GGA-PBEsol run on Si5C (space group Cm), Al substituting for Si (site 3 of 10), 1 in 30 finished: DOS near EF (about ±0.4 eV) = 0.100 states/eV per atom
N12 run on AgIn4 (space group I4/m), (001) surface, 4.9 Å film (remark: doubtful) finished: vacuum work function = 3.82 eV
r²SCAN run on ZrMnPt2, (100)-oriented film, about 8 Å thick, with iron in place of the outermost manganese finished: DOS near EF (about ±0.2 eV) = 0.667 states/eV per atom, spin polarization near the Fermi level = -14.15 %, largest local magnetic moment (spin contribution) = 3.986 Bohr magnetons
GGA-PBEsol run on 2H-YCuO2 (space group P63/mmc), Ag_{Cu}, 1 in every 8 substituted finished: energy of substitution = 0.52 eV
optPBE-vdW run on CuGa3Ge (space group P3121) (remark: doubtful: it includes the strain energy of another functional's geometry) finished: mixing energy relative to CuGe4 and CuGa4 in the P3121 structure = -18.54 meV per atom
DD-r²SCANH run on BeCd3Zn2Te6 (space group P1), Mn_{Zn} (site 1 of 2), 1 in every 4 substituted finished: computed largest Eg near the Fermi energy = 2.236 eV, computed E_LUMO − E_HOMO = 2.236 eV, cell spin magnetic moment = 5 Bohr magnetons, largest local magnetic moment (spin contribution) = 4.468 Bohr magnetons
GGA-PBEsol run on Nb8Mn (space group I4/mmm) (remark: without LO-TO splitting) finished: highest optical phonon frequency at Γ = 229 cm^-1
r²SCAN run on Ca3GaN (space group Pm-3m) finished: a = 4.851 Å
HSE run on AgAl3 (space group Pmmn), (010) surface, 8.0 Å thick film finished: computed energy gap = 0.00 eV
MACE-MPA-0 (machine-learned potential) run on Al6As5Se (space group C2/m) finished: isotropic shear modulus μ (Hill approximation) = 43.79 GPa, Young's modulus (Voigt–Reuss–Hill average) = 111.1 GPa, highest Γ-point phonon frequency of the simulation cell = 283.6 cm^-1, ν (Hill average) = 0.268, longitudinal acoustic velocity (polycrystalline average) = 5.474 km s⁻¹, vt (polycrystal) = 3.081 km s⁻¹
PET-MAD-S 1.6 (machine-learned potential) run on Y2PtSi3 (space group P6/mmm), Ti_{Y} (next to 12 Si), 1 in every 8 substituted finished: energy of substitution = 2.03 eV
HSE run on CaTi2Ir2 (space group I4/mmm), (100) surface, 8.4 Å thick film finished: vacuum work function = 3.39 eV
r²SCAN+D3(BJ) run on InGa5TeSe5 (space group Cm), isolated sheet, 1 monolayer finished: energy of cleavage = 0.25 J/m²
r²SCAN run on V4AuAsN2 (space group P-6m2) finished: cell volume per atom = 11.9 Å³/atom
HSE06+D3 run on H8N2IBr (space group P4mm) (remark: doubtful: two programs disagree under rev-vdW-DF2) finished: lattice constant c = 4.334 Å
HSE run on FrLiMgTe2 (space group I-4m2) finished: a = 4.667 Å, lattice constant c = 15.99 Å